Simulation summary

r²SCAN gives 1T-Nb2CS2 in P-3m1 (r2SCAN structure) (remark: without dispersion, so weakly bound layers or chains may lie too far apart) a ρλ along the a axis at constant λ of 13.6 ×10⁻¹⁶ Ω m², a (ρ₀λ)_c, constant mean free path of 313 ×10⁻¹⁶ Ω m² and a ρ0λ from the directionally averaged conductivity in the constant-mean-free-path approximation of 19.9 ×10⁻¹⁶ Ω m². r2SCAN with spin–orbit coupling gives Heusler YPd2Pb in Fm-3m, No. 225 (r2SCAN-optimized geometry) (remark: the lattice has imaginary phonons at 295 K in one or more functionals) a product of bulk resistivity and electron mean free path, ρ₀λ, for constant mean free path of 14.6 ×10⁻¹⁶ Ω m². HSE06 predicts that BaPt2Cd4 in P42/mnm (r2SCAN structure) has a ρλ along the a axis at constant λ of 21.6 ×10⁻¹⁶ Ω m², a (ρ₀λ)_c, constant mean free path of 13.0 ×10⁻¹⁶ Ω m² and a ρ0λ from the directionally averaged conductivity in the constant-mean-free-path approximation of 17.7 ×10⁻¹⁶ Ω m². LAK gives Ni2Ga3 in P-3m1, No. 164 (r2SCAN-optimized geometry) a ρλ along the a axis at constant λ of 12.2 ×10⁻¹⁶ Ω m², a (ρ₀λ)_c, constant mean free path of 20.0 ×10⁻¹⁶ Ω m² and a ρ0λ from the directionally averaged conductivity in the constant-mean-free-path approximation of 14.0 ×10⁻¹⁶ Ω m².